## monoclinic ZrO2 [P21/c], interstitial N, charge +1, atom: Zr with 7 O at 2.07 to 2.33 Å and 1 N at 2.47 Å, 2.5 Å from the defect
DFT-r2SCAN results
net Bader charge on Zr in the ground state: 2.67 e
defect-induced change in the Bader charge on zirconium: 0.01 e

## Ni<sub>2</sub>ZrSi<sub>2</sub> [I4/mmm], orientation-averaged, single crystal, diffuse surface scattering (p = 0)
r2SCAN + a Boltzmann size-effect model results
remark: not checked against measurements; its bulk resistivity comes from a calculation that missed its lab check
resistivity of a 5 nm wide square wire at 295 K: 33.9 uOhm cm
resistivity of a 10 nm wide square wire at 295 K: 23.5 uOhm cm
resistivity of a 20 nm wide square wire at 295 K: 18.3 uOhm cm
resistivity of a 50 nm wide square wire at 295 K: 15.2 uOhm cm

## TiSi<sub>2</sub> [Fddd], Al<sub>Si</sub>, chemical-potential range limited by precipitation of the pure elements or by vacancies forming spontaneously, without other compounds as competing phases
PBEsol on r2SCAN geometries results
remark: not checked against measurements
dissolution energy of Al from bulk Al (Ti-rich): -0.38 eV
dissolution energy of Al from bulk Al (Si-rich): 0.62 eV

## polar orthorhombic HfO<sub>2</sub> with Sn substituting for 6.25% of the cations, (001) film with ε<sub>xx</sub> = ε<sub>yy</sub> = -2% in the film plane, one quasirandom Hf<sub>30</sub>Sn<sub>2</sub>O<sub>64</sub> supercell, monodomain, index 1 for the long axis, index 3 for the polarization direction relative to fluorite
DFT-r2SCAN results
remark: not checked against measurements
elastic modulus C44: 102 GPa
elastic modulus C55: 103 GPa
elastic modulus C66: 154 GPa

## bare Ru(0001) surface, trichloro(cyclopentadienyl)hafnium adsorbed on a full inhibitor layer of butanethiol (bound by BuSH → C4H9S* + ½ H2; 5.7 per nm²), less one molecule per cell,, surface cell area 1.57 nm², p = 10 Pa
transition-state theory on optB88-vdW//r2SCAN+rVV10 results
remark: not checked against measurements; with estimated vibrations
log10 θ<sub>eq</sub> of the intact molecule at 250 °C, neglecting reactions: -7.8

## an adlayer of CN on Si-terminated TaSi2(10-12), 1.53 nm² cell
RPBE//rev-vdW-DF2 results
remark: not checked against measurements; the surface itself rearranges; at best metastable in rev-vdW-DF2
adlayer formation energy per adsorbate at 9.2 nm⁻², from CH<sub>4</sub>(g), NH<sub>3</sub>(g) and H<sub>2</sub>(g): 2.96 eV

## SiI adsorbed on Ni-terminated δ-Ni<sub>2</sub>Si(100) (axes b < a < c)
rev-vdW-DF2 results
remark: this method missed its lab check; a bond is so stretched that an adsorbate may be little more than its pieces
formation energy (gas-phase references: SiH<sub>4</sub>, HI, H<sub>2</sub>): -2.13 eV

## OH-terminated amorphous HfO<sub>2</sub> (6.7 OH nm⁻²), isopropanol adsorbed, 1.19 nm² supercell
transition-state theory on optB88-vdW//r2SCAN+rVV10 results
remark: not checked against measurements; one patch of a glass that a learned potential made
Arrhenius activation energy of molecular desorption at 250 °C: 1.14 eV
log10 of the rate constant for non-dissociative desorption in s⁻¹ at 150 °C: 3.7
log10 of the rate constant for non-dissociative desorption in s⁻¹ at 250 °C: 6.3
log10 of the rate constant for non-dissociative desorption in s⁻¹ at 350 °C: 8.1
log10 of the rate constant for non-dissociative desorption in s⁻¹ at 450 °C: 9.3

## Si(100)-2×1 surface with one NH<sub>2</sub> and one H per dimer and all NH<sub>2</sub> groups aligned on one side of the row, reaction N-H* + Zr(NMe2)4 → N-Zr(NMe2)3* + HNMe2 (first ligand exchange), 1.18 nm² supercell
RPBE//r2SCAN+rVV10 results
remark: r2SCAN+rVV10 missed its lab check on barriers
reaction barrier with respect to the adsorbed initial state: 0.55 eV
barrier height measured from the separated reactants: 1.26 eV
E<sub>a</sub>,rev (from adsorbed products): 0.47 eV
effective activation barrier E<sub>eff</sub> (maximum height of any state above any preceding state, desorption included): 1.26 eV

## the Σ77 (8-23)[11-2] symmetric tilt grain boundary in fcc Rh
DFT-r2SCAN results
remark: a lower structure may exist
d<sub>min</sub>(Rh-Rh): 2.33 angstrom

## bare W(110) surface, reaction MoO2Cl2 → MoOCl2* + O* at a full inhibitor layer of 3-hexyne (bound by hexyne → C6H9* + ½ H2; 3.4 per nm²), surface cell area 1.48 nm², p = 10 Pa
transition-state theory on rev-vdW-DF2//r2SCAN+rVV10 results
remark: not checked against measurements; from a constrained structure, not a true saddle; the top may be a constrained point on the way into the layer; with estimated vibrations
Arrhenius E<sub>a</sub> of the reaction from the adsorbed state at 400 °C: 0.60 eV
lg(k/s⁻¹) for the reaction starting from the adsorbed state, 400 °C: 7.5
log10(k<sub>rev</sub>/s⁻¹) at 400 °C: -8.2
log10 of the reactive sticking probability at 400 °C: -6.2

## solid C8H18Ge2 (SMILES [CH3][Ge]([CH3])([CH3])[C]#[C][Ge]([CH3])([CH3])[CH3]), hypothetical P21/c molecular crystal with 2 formula units in the primitive cell, packing taken from the Si analog
rev-vdW-DF2 results
remark: this method missed its lab check on differences between like compounds
vibrational zero-point energy of the vapour relative to the solid: -5.1 kJ mol⁻¹

## SiO<sub>2</sub> on a Si(001) substrate (model #3), Si dangling bond (backed by three Si, a centre of the Pb family) with N in place of the Si near the interface, Si side of interface 1, d = 0.9 Å
DFT-HSE06 results
remark: one site in one model; shallow levels aren't counted
most stable charge state over the full Si bandgap: 0.00 e

## Ba3Cd2Sb4 [C2/m], r2SCAN structure, axes b < c < a
DFT-PBEsol results
remark: without dispersion, so weakly bound layers or chains may lie too far apart
resistivity-mean free path product ρλ in the constant-λ approximation (from the orientationally averaged conductivity): 127 ×10⁻¹⁶ Ω m²

## AlNi [Pm-3m], tensile axis ∥ [110], all other σ<sub>ij</sub> = 0
DFT-r2SCAN results
remark: past the first instability in r2SCAN
d<sub>min</sub>(Ni–Al) at peak stress (neighbor pairs of the unstrained lattice): 2.43 angstrom
max. Ni-Al interatomic distance at max. stress (zero-strain neighbor list): 2.81 angstrom
min. Ni-Ni distance at max. stress (neighbors defined at zero strain): 2.65 angstrom
largest separation of initially neighboring nickel atoms at the highest stress reached: 3.21 angstrom
min. Al-Al distance at max. stress (neighbors defined at zero strain): 2.65 angstrom
largest separation of initially neighboring aluminum atoms at the highest stress reached: 3.21 angstrom

## hydroxylated anatase TiO<sub>2</sub>(001) at 4.7 terminal OH per 100 Å² after adsorbing 3.1 HCl per 100 Å², 1.28 nm² surface cell
r2SCAN+rVV10 results
remark: from a provisional projection
arithmetic mean of the H-O ICOHP over added H atoms bonded to 1 O: -8.98 eV
mean BO(H–O) by ICOBI, added H bonded to 1 O: 0.73

## sapphire (Al<sub>2</sub>O<sub>3</sub>), Ir<sub>i</sub>, N↑ − N↓ equivalent to 0 μB at q = +1 and 1 μB at q = 0
DFT-HSE06 results
remark: one charge is never the lowest (negative U)
E(+/0) - E<sub>VBM</sub>: 5.50 eV
donor ionization energy (+/0): 2.62 eV

## an adatom of Si on free-standing monolayer 2H-WS2
r2SCAN+rVV10 results
remark: such values missed their lab check
E(2+/+) - E<sub>VBM</sub>: -0.02 eV
E<sub>CBM</sub> - E(2+/+): 2.00 eV
charge-state transition energy E(+2/+1) on the absolute vacuum scale: -5.97 eV
E(+/0) - E<sub>VBM</sub>: 0.74 eV
donor ionization energy (+/0): 1.23 eV
charge-state transition energy E(+1/0) on the absolute vacuum scale: -5.21 eV

## am-InGaZnO<sub>4</sub>, O atom (bonded to 1 Ga and 2 Zn; 3.48 Å from the defect) at an O vacancy holding one H (charge -1; as H on metal; the missing O was bonded to 1 Ga and 2 Zn; nearest metals Ga at 1.8 Å, Zn at 2.1 Å, In at 2.5 Å, Zn at 3.0 Å and Zn at 3.4 Å)
LAK on r2SCAN geometries results
remark: such values missed their lab check; a learned potential made the glass; metals trap two of the electrons, and in HSE06 such forms are almost never as stable as charge +1; includes a lasting rearrangement of the glass
¹⁷O C_Q: 4.37 MHz

## pristine RuAl(110) surface, etch step HF(g) → F (on 1 Al) + H (on 1 Al and 2 Ru) (HF breaking its H-F bond), 1.00 nm² surface cell
rev-vdW-DF2//r2SCAN+rVV10 results
remark: not checked against measurements; its electronic state is in doubt; r2SCAN+rVV10's magnetism here may be an artefact
energy barrier from the adsorbed state: 0.19 eV
E<sub>TS</sub> − E<sub>separated</sub> reactants: -0.06 eV
reverse reaction barrier: 1.43 eV

## aqueous cleavage of the Si-O bond of Si(CH(CH3)2)(OH)2-OSiH3 (a cluster model of a low-k film or a silane's monolayer) by OH⁻, microsolvated by 3 extra waters, 1 mol/L etchant, associative route
ωB97M-V/SMD//B3LYP-D4 results
remark: this method missed its lab check
ΔE‡_elec(gas) contribution to ΔG‡ (25 °C): 52.1 kJ mol⁻¹
solvation contribution to the Gibbs free energy of activation (implicit solvent, 25 °C): 3.0 kJ mol⁻¹
ΔZPVE term in ΔG‡ (25 °C): -2.0 kJ mol⁻¹
thermal enthalpy contribution to ΔG‡ at 25 °C: -2.9 kJ mol⁻¹
entropy correction (-TΔS) to the Gibbs activation energy at 25 °C: 6.8 kJ mol⁻¹

## rutile cell of 8 TiO<sub>2</sub> formula units with substitution of 1 Dy for Ti and 1 F for O, most stable configuration found, fully relaxed cell, monoclinic Cm, parent rutile axes with a ≤ b, monodomain, constant strain, T = 0 K
DFT (LDA) results
remark: the same calculation in r2SCAN+rVV10 missed its lab check; the cell is polar, so this may be a frozen ferroelectric's response; its symmetry isn't settled; undoped rutile TiO2 comes out much too soft
large-signal permittivity along b over ±1 MV/cm: 77.5
b-axis induced polarization at E = 1 MV/cm (stiffer bias polarity): 6.68 μC/cm2
dielectric energy density at 1 MV/cm applied in the less easily polarised sense of the b axis: 3.01 J/cm³
induced dipole moment per unit volume at 1 MV/cm along the dielectrically softer sense of b: 6.87 μC/cm2
dielectric energy density at 1 MV/cm applied in the more easily polarised sense of the b axis: 3.18 J/cm³

## WCl<sub>5</sub> on hydroxylated rutile SnO<sub>2</sub>(110) (4.7 terminal OH, 4.7 bridging OH per nm²), not dissociated, surface concentration 0.78E14 cm-2
r2SCAN+rVV10 results
remark: the gap nearly closes, so it's sensitive to the cell and method; a bond of the surface opens
d<sub>min</sub>(W_ads-O_surf): 1.79 angstrom
minimum H-bond length, surface O-H···Cl (H···acceptor distance): 2.03 angstrom
largest W-Cl bond length change upon adsorption: 0.151 angstrom

## Rh + Os system (two neutral atoms in free space), lowest-energy electronic solution found, vs. two non-interacting atoms
scalar-relativistic MP2 results
remark: not checked against measurements; lacks spin-orbit coupling, which matters here
V(r = 1.1 Å): 143.4 eV
V(r = 1.2 Å): 85.05 eV
V(r = 1.3 Å): 49.19 eV
V(r = 1.4 Å): 27.15 eV

## H-terminated Ge(100)-(2×1) (one H per dimer atom), etch step (*Ge)2(*GeH)GeF + HF(g) + H2O(g) → (*Ge)2GeF2 + *GeH2 + H2O(g) (HF breaking the Ge-Ge dimer bond, with H2O as the proton's relay), 1.28 nm² surface cell
HSE06-D3(BJ)//r2SCAN+rVV10 with a ωB97M-V cluster correction results
remark: r2SCAN+rVV10 missed its lab check on barriers
activation energy E<sub>a</sub> with respect to the adsorbed reactant state: 1.38 eV
energy of the transition state with respect to the infinitely separated reactants: 0.52 eV
reverse barrier height measured from the adsorbed product state: 1.49 eV

## AuAl [P21/m], 0.2 at.% excess Al, cell with β = 92°
PBEsol + transition-state theory with r2SCAN vibrations results
remark: the same calculation in r2SCAN missed its lab check on diffusion in compounds; a lower path may exist
Arrhenius activation energy at 300 °C of the net-transport (not tracer) diffusivity of Au (across (001)): 1.74 eV
log10 of the net-transport (not tracer) diffusivity of Au in cm²/s at 100 °C (across (001)): -25.9
log10 of the net-transport (not tracer) diffusivity of Au in cm²/s at 300 °C (across (001)): -17.7
log10 of the net-transport (not tracer) diffusivity of Au in cm²/s at 400 °C (across (001)): -15.5

## α-cristobalite SiO<sub>2</sub>(101) with 4.9 Q3 silanols (single Si-OH) per nm², reaction Hf-O-H* + InMe3 → Hf-O-InMe2* + CH4 (next cycle's ligand exchange; following O-H* + HfCl4 → O-HfCl3* + HCl and then O-HfCl3* + H2O → O-HfCl2(OH)* + HCl and then O-HfCl2(OH)* + H2O → O-HfCl(OH)2* + HCl and then O-HfCl(OH)2* + H2O → O-Hf(OH)3* + HCl; the grafted Hf is bonded to one O and one OH of the surface), 1.63 nm² surface cell
ωB97M-V//r2SCAN+rVV10 results
remark: not checked against measurements
pre-reaction adsorption energy, negative when bound: -0.94 eV
overall reaction energy, from separated reactants to separated products: -1.42 eV
E<sub>rxn</sub> at the most stable site found (separated products vs. separated reactants): -1.56 eV
E<sub>rxn</sub> with the gaseous product still adsorbed, relative to the separated reactants: -1.56 eV
E<sub>des</sub> of the gaseous product: 0.14 eV

## GaSb [F-43m], Lomer edge dislocation, Burgers vector 1/2⟨110⟩, line along ⟨110⟩, glide plane (001), core structure: 5/7 ring, dipole array with cores 22 Å apart
DFT-r2SCAN results
remark: not checked against measurements; the cell has little or no gap, so it may not be converged; the crystal between the cell's cores is strongly sheared
θ<sub>min</sub> at the Ga core: 97 °
max. bond angle, Ga dislocation core: 133 °

## monoanion [SbCl<sub>2</sub>(OH)<sub>4</sub>]⁻ in water solution, octahedral, S = 0
ωB97M-V/SMD//B3LYP-D4 with no outer waters results
net atomic charge of antimony from intrinsic atomic orbitals: 2.15 e
mean IAO ligand charge ⟨q(Cl)⟩: -0.52 e
average intrinsic atomic orbital (IAO) charge per OH ligand: -0.53 e
partial charge on the most positive H atom from intrinsic atomic orbital analysis: 0.401 e

## AlIr [Pm-3m], free-standing 1.47 nm diameter [100] nanowire, 38-atom Al<sub>19</sub>Ir<sub>19</sub> repeat unit
RPBE on rescaled r2SCAN geometries results
N(E<sub>F</sub>): 0.380 states/(eV atom)

## near-interface oxygen vacancy in a-HfO<sub>2</sub>/a-InGaZn<sub>4</sub>O<sub>7</sub>, mixed Ga/Hf/Zn coordination (1/1/1), 0.6 Å inside a-InGaZn<sub>4</sub>O<sub>7</sub> from interface 1, E<sub>F</sub> at the top of the a-InGaZn<sub>4</sub>O<sub>7</sub> valence band, μ set by molecular O<sub>2</sub>
DFT-HSE06 results
remark: one site in one model; not checked against measurements
formation energy (q = 0): 4.61 eV

## Ir_Ti in a-Ru<sub>50</sub>Ti<sub>50</sub>, arithmetic mean over sites
PBEsol on r2SCAN geometries results
remark: not checked against measurements; a learned potential made the glass; only 1 site gave a value
E<sub>sub</sub> (vs. bulk Ir and bulk Ti): 0.27 eV